Computed values

Measurements on unstrained Cu2O (cuprite, Pn-3m) find a band gap of 2.2 eV. WC predicts that cuprite (Cu2O) (-1.5% biaxial strain in the (111) plane) has a calculated band gap of 0.5 eV.
PBEsol gives zinc-blende BeSe (F-43m) a volume of 17 Å³/atom.
PBEsol predicts that B19 TiPd (Pmma) (+2.25% shear strain between [001] and [100]) (remark: without LO-TO splitting) has a highest zone-center phonon frequency of 249 cm-1.
PET-OMAD-S (machine-learned potential) gives Hf2PdCu (P4/mmm) a bulk modulus of 139 GPa.
HSE06 gives Ba2CdO3 (P-3m1) a calculated smallest direct gap of 3.751 eV.
In the lab, ZrO2 (P42/nmc) shows a static permittivity of 26 (tetragonal, ceramic, 298 K, at 100 kHz). r2SCAN gives ZrO2 (P42/nmc) (remark: doubtful: two programs disagree under PBEsol) a static dielectric constant of 56.
r2SCAN+rVV10 gives Ge3Bi2Se2Te4 (R3m) a formation energy of -0.1 eV/atom.
PBEsol predicts that Rb2Na2ZrS3Se (P1) has an elastic Debye temperature of 142.3 K.